Calculated properties

r2SCAN+rVV10 predicts that NaHgAsS3 (space group Cc) (remark: doubtful: it includes the strain energy of another functional's geometry) has a ΔEf of -0.56 eV per atom.